Simulation summary

According to r2SCAN meta-GGA, an H atom (neighbours In at 2.02 Å (which has 5 O), Zn at 2.02 Å (3 O), In at 2.09 Å (4 O); nearest O at 2.43 and 2.54 Å) at an O vacancy with one H 2.0 Å away (charge 0; as H on metal; the missing O was bonded to 2 In and 2 Zn; the metals nearest to the vacant site are In at 2.1 Å, In at 2.2 Å, Zn at 2.2 Å, Zn at 2.4 Å and Zn at 3.4 Å) in amorphous In-Ga-Zn oxide (In:Ga:Zn = 2:1:1) (remark: a learned potential made the glass; it may ionize in a larger cell; this form is never the stable one in HSE06) has a Ns↑ − Ns↓ in the atom's PAW sphere of 0.016 electrons.

At the harmonic transition-state theory on RPBE//rev-vdW-DF2 level, the reaction AlH(CH3)2* → AlH(CH3)* + CH3* on Al-terminated RuAl(100) precovered with 6.5 CH3 per nm² (1.07 nm² cell) (remark: the layer rearranges into a higher form than its reference, and a lower one may exist) shows a base-10 logarithm of the per-site reverse rate constant in s⁻¹ at 300 °C and unit coverages of 7.3 and a log10 of the reactive sticking probability at 300 °C, assuming no blocking by the layer of -18.7.

According to LAK on r2SCAN geometries, an O atom (bonded to 1 In and 2 Ga; 3.55 Å from the defect) at an O vacancy (charge 0; the missing O was bonded to 1 In and 2 Ga; nearest metals Ga at 1.3 Å, Ga at 1.4 Å, In at 2.6 Å, Ga at 3.3 Å and In at 3.7 Å) in a-InGaO (In:Ga = 1:5) (remark: such values missed their lab check; a learned potential made the glass) has a ¹⁷O quadrupolar coupling constant C_Q of 3.83 MHz.

At the r2SCAN+rVV10 on rescaled rev-vdW-DF2 geometries level, out-diffusion of carbon at the stepped (101̄5) surface of ruthenium (C_sub → C_ads at 1.0 atoms nm⁻², minimum-energy sites, subsurface site taken within the first 2.15 Å) (remark: not checked against measurements; a lower route may have been missed; not the effective barrier, as the route passes a lower minimum that would trap the atom) shows a saddle-point energy relative to the initial site, ZPE not included of 0.08 eV.

According to LAK on r2SCAN geometries, an In atom (bonded to 6 O; 2.73 Å from the defect) at interstitial H (charge -1; as a hydroxyl; nearest metals In at 2.4 Å, In at 2.7 Å, In at 2.7 Å, In at 3.3 Å and In at 3.4 Å) in a-InZnO (In:Zn = 2:1) (remark: such values missed their lab check, which had only other elements; a learned potential made the glass; it may ionize in a larger cell; metals trap two of the electrons, and in HSE06 such forms are almost never as stable as charge +1; the sign means little, as η is near 1) has a ¹¹⁵In quadrupolar coupling constant C_Q of -173 MHz.

At the RPBE//rev-vdW-DF2 level, HI* dissociation into H* and I* on F-covered Mo(110) (10.7 F atoms nm⁻²) (periodic surface cell of 1.12 square nanometres) (remark: the layer has a lower arrangement that the search missed; the layer rearranges into a higher form than its reference, and a lower one may exist; any barrier to entering the layer is left out; the saddle is mainly another motion than the bond's breaking; the top lies below the separated reactants or products) shows a transition-state energy relative to the gas-phase reactant of -0.09 eV.

According to rev-vdW-DF2, H₂O₂ on iridium(111) with a Me-amd precoverage of 2.5 per nm² (1.61 nm² cell, Me-amd: N,N'-dimethylacetamidinate) has a Bader charge on the adsorbate (net) of -0.14 e, an adsorption-induced work function change of 0.28 eV and an upper end of the adsorbate's harmonic vibrational spectrum of 3178 cm⁻¹.

At the r2SCAN+rVV10 with HSE06 band edges level, the point defect Crᵢ in cubic ordered AlSb₀.₇₅As₀.₂₅ [#215] (ordered phase of the alloy) (remark: a lower state may be missing; a charge may not be stable) shows an E_ZPL (electron capture, initial charge +2) of 1.19 eV, a Franck–Condon relaxation energy on electron trapping by the +2 charge state of 0.12 eV, a mean phonon energy of the q → q − 1 electron-capture transition with q = +2 of 26 meV, a lower bound on the Huang–Rhys factor S for electron capture in charge state +2 of 4.5, a classical electron capture barrier ΔEb (initial charge +2) of 2.43 eV and an emission FWHM at room temperature for electron capture in charge state +2 of 0.19 eV.

At the HSE06 hybrid DFT level, the point defect Ag_Si in β-trisilicon tetranitride (charge -1, spin 1, about Cs symmetry, nucleus: Si with 4 N at 1.67 to 1.74 Å, 3.2 Å from the atom with the most spin) shows a Voronoi spin population of the atom of 0.003 electrons, a Ns↑ − Ns↓ in the atom's PAW sphere of -0.001 electrons and a d-orbital spin population in the atom's PAW sphere of 0.005 electrons.

According to r2SCAN+rVV10, the etch step *OH + *OH → *O + H2O(g) (H2O forming from OH and a neighbouring OH; once the site has reacted with 2 HF) on bare monoclinic ZrO2(-111) (1.33 nm² cell) (remark: not checked against measurements; other bonds change too; the initial surface may have a lower form) has a ΔE of reaction to fully separated products, at the best site located of 1.35 eV.

According to HSE06 hybrid DFT, F on C's site next to Ti on Si's site in 4H-SiC [P63mc] (4H polytype, charge 0, spin 1/2, on the hexagonal site of Si and the quasi-cubic site of C, about Cs symmetry, nucleus: Ti with 3 C at 1.99 to 2.08 Å and 1 F at 2.02 Å, part of the defect and with the most spin) (remark: transition-metal guests' couplings missed their lab check; the orbital term is left out, and may be large) has an A_dip(⁴⁷Ti) (A∥ = A_iso + 2A_dip) of 10.4 MHz.

According to PBEsol on HSE06 geometries, O_P–Va_Ga in GaP (gallium monophosphide) (charge 0, spin 1, about C3v symmetry, nucleus: Ga with 4 P at 2.36 to 2.39 Å, 2.36 Å from the atom with the most spin, mean of 6 alike) has a Voronoi spin population of the atom of 0.022 electrons.

At the HISS level, an N vacancy near the Si₃N₄/polar-GaN interfaces (N-face (0001̄) GaN/a-Si₃N₄ interface 2, site 3.7 Å into the Si₃N₄, bonded to 3 Si) (remark: one site in one model; includes a wider rearrangement of the stack; not converged with the cell's size; the same calculation in HSE06 missed its lab check) shows a Fermi level position above the GaN VBM where the stable charge state changes between +3 and +2 of 1.37 eV and a Fermi level position above the GaN VBM where the stable charge state changes between +2 and +1 of 1.92 eV.

According to r2SCAN meta-GGA, Zn₂SnO₄ (P₄₁₂₂) doped with 1.5×10^21 cm^-3 Ce on Zn sites (6.25% substitution) (neutral dopant in a periodic supercell, site coordinated by 4 O, undoped r2SCAN lattice parameters, site symmetry 2, without SOC) (remark: the same calculation in HSE06 missed its lab check) has a Fermi level relative to the valence band maximum of 3.464 eV, a doping-induced increase in optical bandgap of 1.452 eV, a m*_opt (electrons) of 0.483 m₀ and an unscreened plasma energy ħω_p of 2.10 eV.

At the ωB97X-D3(BJ) level, an intermediate of the gas-phase ligand exchange TaH3Cp2 + AlCl3 → TaH3CpCl + AlCpCl2 (spin singlet, original and newly formed bonds coexisting) shows a distance between the Ta and C atoms whose bond is broken in the reaction of 2.42 Å, a bond order (Mayer) of the Ta–C bond broken on going from reactants to products of 1.07, a distance between the Al and Cl atoms whose bond is broken in the reaction of 2.27 Å, a bond order (Mayer) of the Al–Cl bond broken on going from reactants to products of 0.70, a d(Ta–Cl) for the bond formed by the reaction of 2.54 Å and a Mayer bond order of the Ta–Cl bond formed in the reaction of 0.54.

According to r2SCAN+rVV10, a capacitor at V = 0 (film: wurtzite Al₀.₈₆B₀.₁₄N (0001), both electrodes: TiN (111) with Ti termination) (single-domain film of 8 cation layers, zigzag-chain ordering of the minority cation, NaCl-type TiN coherently strained to the film) (remark: not checked against measurements) has an average out-of-plane polar off-centering of cations relative to anions in the bulk of 0.56 Å.

At the r2SCAN meta-GGA level, orthorhombic InNi₂Lu₂ [#65] (a < b setting) (remark: not checked against measurements) shows an electron-phonon interaction constant lambda of 0.264, a transport electron-phonon coupling constant λtr along a of 0.274, a λtr (∥ b) of 0.250, a λtr,c of 0.317 and a logarithmic mean phonon energy, ω_log of 12.4 meV.

According to r2SCAN meta-GGA, Ag substituting for Cu at the (112)[1-10] symmetric tilt grain boundary in θ-CuAl2 (one solute atom per 0.83 nm²) (remark: not checked against measurements; the fracture surfaces are metastable) has a Rice-Wang strengthening energy per solute atom (positive = strengthening, negative = embrittling), solute left at its as-cleaved site of -0.30 eV, a change in work of separation per unit area (solute left in its as-cleaved position) of -0.06 J/m^2 and a segregation energy at the free surface without solute redistribution after cleavage, zero at a substitutional site in bulk CuAl₂ (negative = segregates) of -0.74 eV.

According to r2SCAN with half a core hole, an O atom (neighbours Zn at 1.95 Å (which has 4 O), In at 2.12 Å (4 O), In at 2.15 Å (4 O), Zn at 2.26 Å (4 O); 2.56 Å from the defect) at an O vacancy (charge 0; the missing O was bonded to 1 In, 1 Ga and 2 Zn; nearest metals Ga at 1.6 Å, Zn at 1.7 Å, In at 2.1 Å, Zn at 2.6 Å and Ga at 3.3 Å) in a-In–Ga–Zn–O with cation ratio In:Ga:Zn = 1:1:4 (remark: such values missed their lab check; a learned potential made the glass) has a shift in the O K-edge absorption threshold with respect to the same atom without the defect of -0.53 eV and a centre-of-gravity shift of the O K-edge absorption spectrum with respect to the same atom in the defect-free cell of -0.22 eV.

At the r2SCAN+rVV10 level, As on Se's site in free-standing monolayer 1T-HfSe2 shows an equilibrium charge state at midgap of -1 e.

According to HSE06 hybrid DFT, an O vacancy with 2 N in place of 2 O beside it near the interface of Al2O3 on As-terminated In0.5Ga0.5As(001) (1.0 Å into the amorphous Al2O3 from interface 1, the upper As-terminated (001) face of In0.5Ga0.5As against Al2O3) (remark: one site in one model) has a net spin moment of the cell at charge -1 of 1 μB and a largest atomic Hirshfeld spin population, on Al, charge state -1 of 0.25 μB.

According to r2SCAN+rVV10 with PBEsol's Born charges and ε∞, rutile TiO₂ with 1 Ti replaced by Y and 1 O by Cl in a supercell of 16 formula units (lowest-energy config. found, zero-stress cell, s.g. Cm, ideal-rutile axes a ≤ b, monodomain, const. strain, 0 K) (remark: this method missed its lab check; the rutile cell can't hold a distortion that may lower it; a very soft mode makes the permittivity uncertain along one axis; the cell is polar, so this may be a frozen ferroelectric's response; undoped rutile TiO2 comes out much too soft) has a smallest eigenvalue of the static dielectric tensor of 30.6, a middle eigenvalue of ε_static of 126 and a static dielectric constant εs (largest principal component) of 210.

According to RPBE//r2SCAN+rVV10, the removal of one surface atom as GeH(g) on Ge(111), with one H on each top Ge atom, after adsorbing 14.4 O per nm² (1.25 nm² cell) (remark: not checked against measurements; a rebuilt layer, which a real surface needn't reach; an upper bound) has a removal energy at the easiest site found, with any ligands taken from the surface of 3.60 eV.

At the CCSD(T)//ωB97X-D3(BJ) level, the homogeneous gas reaction BCl₃ + GeH₃ → BCl₂ + GeH₃Cl (abstraction route) shows a ΔHr(T = 298 K) of 85.4 kJ/mol.

At the ωB97M-V/C-PCM//B3LYP-D4 level, the breaking of the In-O bond in a cluster model of In₂O₃, In(OH)₂(H₂O)-OIn(OH)₂(H₂O), on reaction with HF in the aqueous phase (microsolvated by 3 extra waters, 1 mol/L etchant, metal binds the entering ligand first) (remark: this method missed its lab check; the metal has fewer neighbors than in many solids, so may react far more easily than its film; the metal may hold too few waters; ωB97M-V's barriers on metals are below measured ones; forms with a further bridge, which can be much lower, were left out) shows a ΔG‡ at 25 °C (maximum rise in G from the reactants or any prior minimum) of 42.5 kJ/mol and a log10(k_Eyring/s⁻¹) per bond at 25 °C with 1 mol/L etchant of 5.4.

At the HSE06-D3(BJ)//r2SCAN+rVV10 level, the reaction O-H* + O-SiH(NMe2)2* → (O)2SiH(NMe2)* + HNMe2 (later ligand exchange; following O-H* + SiH(NMe2)3 → O-SiH(NMe2)2* + HNMe2; the grafted Si is bonded to one O of the surface) on Si(100)-(2×1), with one OH and one H on each dimer, and every OH on the same side of the row (1.18 nm² cell) (remark: its k-points omit Γ, so the gap may be too wide; may be largely strain) shows a calculated electronic gap of the thin slab model with its surface states following the reaction and release of any volatile product of 1.99 eV, a slab HOMO energy vs. vacuum after reaction (any gas-phase product removed) of -5.14 eV and an E_LUMO of the reacted slab vs. vacuum (any gas-phase product removed) of -3.15 eV.

According to r2SCAN meta-GGA, an O atom (neighbours Zn at 1.98 Å (which has 4 O), Ga at 2.01 Å (5 O), In at 2.14 Å (5 O), In at 2.37 Å (4 O); 2.31 Å from the defect) at an O vacancy with one H 4.0 Å away (charge -1; as H on metal; the missing O was bonded to 2 In and 2 Zn; the metals nearest to the vacant site are In at 1.3 Å, In at 1.7 Å, In at 2.8 Å, Zn at 3.8 Å and Ga at 3.8 Å) in a-In–Ga–Zn–O with cation ratio In:Ga:Zn = 3:1:2 (remark: not checked against measurements; a learned potential made the glass; metals trap two of the electrons, and in HSE06 such forms are almost never as stable as charge +1; without the cell's charged background, about 0.2 eV higher per unit of positive charge; with the core hole its sign may differ) has an O 1s binding energy shift in the initial-state approximation, relative to the O mean in the pristine film of -0.65 eV and a ΔEB(O 1s, initial state) with respect to the same site in the defect-free cell of -0.63 eV.

At the ωB97M-V/C-PCM//B3LYP-D4 level, aqueous-phase silicon–nitrogen bond hydrolysis assisted by H₃PO₄ in silicon nitride modeled as the Si(NH₂)₃-NHSiH₃ cluster (3 extra explicit H2O, [etchant] = 1 M, associative pathway) (remark: this method missed its lab check) shows a Gibbs free energy of association of the separated reactants into the reactant complex at 25 °C of -5.0 kJ/mol, a Gibbs free energy at 25 °C of adduct intermediate Int1 referenced to the infinitely separated reactants of 3.7 kJ/mol, a free energy of the second transition state (2 hydrogen transfers) with respect to the isolated reactants at 25 °C of 15.2 kJ/mol, a Gibbs free energy of the second intermediate (adduct) relative to the separated reactants at 25 °C of -45.6 kJ/mol and a Gibbs energy ΔG at 25 °C of the third intermediate (an adduct) referenced to infinitely separated reactants of -18.2 kJ/mol.

At the optB88-vdW on rev-vdW-DF2 geometries level, an ordered monolayer of the amine C12H27N (R-NH2 → RNH2*, R = dodecyl) on bare WC(0001), ending in W (remark: not checked against measurements; a small difference, which magnifies errors) shows an energy change per molecule added on taking the packing density from 3.90 to 4.55 per nm² (negative if energy is released) of -2.4 eV and an energy change per molecule added on taking the packing density from 4.55 to 5.47 per nm² (negative if energy is released) of -1.8 eV.

According to optB88-vdW//rev-vdW-DF2, the reaction SiH4* + F* → SiH3* + HF* on Si-terminated MnP-type RhSi(011) (axes b < a < c) precovered with 10.1 F per nm² (periodic surface cell of 1.58 square nanometres) (remark: the same calculation in rev-vdW-DF2 missed its lab check on clean surfaces' barriers; the layer has a lower arrangement that the search missed; the barrier may be too high, as the path starts above the reactants' lowest state; the surface itself rearranges; the layer rearranges into a lower form than its reference; may include a further rebuilding of the surface; it binds differently on the clean surface; the clean surface's value is doubtful) has a difference in gas-referenced transition-state energy between the covered and clean surfaces (covered − clean) of 1.65 eV.

According to LAK on r2SCAN geometries, V-doped ZnO (P63mc, 1.39% of Zn sites substituted, 5.9×10²⁰ cm⁻³) (neutral dopants on a regular lattice, r2SCAN cell of the dopant-free crystal, SOC off) (remark: not checked against measurements) has a Fermi energy measured from the bottom of the conduction band in the dopant-free host with as many added electrons and a uniform neutralizing background of 0.836 eV.

At the r2SCAN+rVV10 level, the band of the O-H stretch of hydrogen-bonded OH bonded to Ga and In (one mode per cell) at the reacting site after the step O-MoO2Cl* + H2O → O-MoO2(OH)* + HCl (earlier: MoO2Cl2 binds at O-H and loses Cl as HCl) on InGaZnO₄ (amorphous, surface OH: 6.9 nm⁻²) (slab model with a cell area of 1.2 nm²) (remark: not checked against measurements; one small patch, and a learned potential made the glass; the product may have lower forms) shows an IR intensity per cell from the dynamic dipole normal to the surface of 35 km/mol.